Computed values

Q: What does r²SCAN give for Hf in dilute solid solution in AsCoTi in Pnma (remark: it replaces Ti; with a chemical potential of -1.88 eV for the replaced atom)?
A: The solution energy relative to the elemental solute is -1.79 eV.

Q: What does r²SCAN give for Si in dilute solid solution in Ca2Cu2InPd5 in P4/mbm (remark: it replaces Cu; with a chemical potential of -0.03 eV for the replaced atom)?
A: The solution energy relative to the elemental solute is -1.32 eV.

Task: estimate the r²SCAN result for Y in dilute solid solution in B4NbSc in Immm (remark: it replaces Sc; with a chemical potential of -3.29 eV for the replaced atom).
Answer: solution energy relative to the elemental solute -1.67 eV

Task: estimate the r²SCAN result for V in dilute solid solution in CaNi4Sn2 in I4/mcm (remark: it replaces Sn; with a chemical potential of -0.72 eV for the replaced atom).
Answer: solution energy relative to the elemental solute 0.11 eV

Task: estimate the r²SCAN result for a dilute Ag solute in Ba2Mn3Sb2O2 in I4/mmm (remark: it replaces Mn; with a chemical potential of -0.07 eV for the replaced atom).
Answer: solution energy relative to the elemental solute 0.03 eV

Task: estimate the r²SCAN result for a dilute Nb solute on Ta's site in Ta4N5 in I4/m (remark: with a chemical potential of -1.7 eV for the replaced atom).
Answer: solution energy relative to the elemental solute -1.72 eV

Q: What does r²SCAN give for Mn in dilute solid solution in hexagonal PZr (remark: it replaces Zr; with a chemical potential of -2.98 eV for the replaced atom)?
A: The solution energy relative to the elemental solute is -0.51 eV.

Task: estimate the r²SCAN result for P in dilute solid solution in GeSiTi in C2/c (remark: it replaces Si; with a chemical potential of -0.27 eV for the replaced atom).
Answer: solution energy relative to the elemental solute -0.73 eV

Q: What does r²SCAN give for Fe in dilute solid solution in Te4V3 in C2/m (remark: it replaces V; with a chemical potential of -0.92 eV for the replaced atom)?
A: The solution energy relative to the elemental solute is 0.43 eV.

Task: estimate the r²SCAN result for Cu in dilute solid solution in N4Ti3V in Pm-3m (remark: it replaces V; with a chemical potential of -1.68 eV for the replaced atom).
Answer: solution energy relative to the elemental solute 1.62 eV

Q: What does r²SCAN give for Y in dilute solid solution in B2 ReTi (remark: it replaces Re; with a chemical potential of -0.52 eV for the replaced atom)?
A: The solution energy relative to the elemental solute is 2.17 eV.

Task: estimate the r²SCAN result for a dilute In solute in HfNi4P2 in P42/mnm (remark: it replaces Hf; with a chemical potential of -2.46 eV for the replaced atom).
Answer: solution energy relative to the elemental solute 1.41 eV

Q: What does r²SCAN give for Mn in dilute solid solution in GeS2Sc4 in Cmcm (remark: it replaces Ge; with a chemical potential of -2.45 eV for the replaced atom)?
A: The solution energy relative to the elemental solute is 0.27 eV.

Task: estimate the r²SCAN result for Mn in dilute solid solution in Nb5Se4 in I4/m (remark: it replaces Nb; with a chemical potential of -0.05 eV for the replaced atom).
Answer: solution energy relative to the elemental solute 0.36 eV

Task: estimate the r²SCAN result for P in dilute solid solution in E-phase NiSiTi (remark: it replaces Si; with a chemical potential of -1.8 eV for the replaced atom).
Answer: solution energy relative to the elemental solute -2.69 eV

Q: What does r²SCAN give for a dilute Mn solute in LaRu4Sb12 in Im-3 (remark: it replaces Ru; with a chemical potential of -0.98 eV for the replaced atom)?
A: The solution energy relative to the elemental solute is -0.79 eV.